First-principles data

According to r2SCAN+rVV10, the reaction Ga(C2H5)3(g) → Ga(C2H5)2* + C2H5* (dissociative adsorption; the two halves go to the two atoms of one dimer) at whichever two nearby dimer atoms give the lowest path (bare Ge and bare Ge) on unpassivated, adsorbate-free Ge(001) surface, 2×1 (cell cross-section 2.56 nm² parallel to the surface) has a Ga-Ge bond length of the newly formed bond in the product of 2.43 angstrom and a C-Ge bond length of the newly formed bond in the product of 1.99 angstrom.